Simulation summary

* Si2GeSn in Pmm2: DFT-r2SCAN longest Ge bond length in the first coordination shell 2.600 Å
* GeSi6C in Amm2, -0.75% uniaxial strain along [001]: DFT-r2SCAN longest Ge bond length in the first coordination shell 2.368 Å, average transverse strain 0.203 %
* Rh4La3Ge4 in Immm, (001) plane strained biaxially by +1.5%: DFT-r2SCAN longest Ge bond length in the first coordination shell 2.507 Å, strain along the (001) plane normal -1.419 %
* Al4ZrGeS10 in Amm2, -0.5% biaxial strain in the (100) plane: DFT-r2SCAN longest Ge bond length in the first coordination shell 2.566 Å, strain along the (100) plane normal 0.413 %
* GeSiC in Ima2: DFT-r2SCAN longest Ge bond length in the first coordination shell 2.164 Å
* Sn4SiCGe4 in P1, (001) plane strained biaxially by -1%: DFT-r2SCAN longest Ge bond length in the first coordination shell 2.663 Å, strain along the (001) plane normal 0.655 %
* AuCs3Ge4 in Pmmn, (001) plane strained biaxially by +1.2%: DFT-r2SCAN longest Ge bond length in the first coordination shell 2.738 Å, strain along the (001) plane normal -0.297 %
* post-perovskite MgGeO3 in Cmcm, -1% biaxial strain in the (100) plane: DFT-r2SCAN longest Ge bond length in the first coordination shell 1.910 Å, strain along the (100) plane normal 0.247 %
* Ti2SiGe in C2/m, -1% biaxial strain in the (100) plane: DFT-r2SCAN longest Ge bond length in the first coordination shell 3.119 Å
* Co2FeGe4 in C2/m, (001) plane strained biaxially by +2.4%: DFT-PBEsol longest Ge bond length in the first coordination shell 2.438 Å, strain along the (001) plane normal -1.805 %
* ZrTa3Pt2Ge4 in Cm, -1% uniaxial strain along [001]: DFT-r2SCAN longest Ge bond length in the first coordination shell 2.919 Å, average transverse strain 0.360 %
* SnGe2SiO8 in Cmmm, ε_[010] = +0.8%, uniaxial: DFT-r2SCAN longest Ge bond length in the first coordination shell 1.912 Å, average transverse strain -0.079 %
* MgSr3Ba4Ge4 in Pm, (001) plane strained biaxially by +1.5%: DFT-HSE06 longest Ge bond length in the first coordination shell 3.854 Å, strain along the (001) plane normal -1.530 %
* CuGeSiP3 in Cm, -1.5% biaxial strain in the (100) plane: DFT-r2SCAN longest Ge bond length in the first coordination shell 2.418 Å, strain along the (100) plane normal 0.940 %
* Pd2IrGe4 in P-1: DFT-r2SCAN longest Ge bond length in the first coordination shell 2.654 Å
* Ni2PdPtSiGe3 in Pm, ε_[001] = -1.6%, uniaxial: DFT-r2SCAN longest Ge bond length in the first coordination shell 2.781 Å, average transverse strain 0.539 %